DFT results

| formula | symmetry | case | theory | D(E) averaged from about 0.2 eV below to about 0.2 eV above E_F [states/eV per atom] |
|---|---|---|---|---|
| NbPtGe | #187 | (112̄0) surface plane, 8.6 Å slab | GGA-PBEsol | 0.582 |
| RbK₂PtO₄ | #119 | (100) surface plane, 15.8 Å slab | WC | 1.548 |
| ScPtGaAl | #36 | (110) surface plane, 11.5 Å slab | GGA-PBEsol | 0.529 |
| ZrOsAs | #189 | - | rev-vdW-DF2 | 0.623 |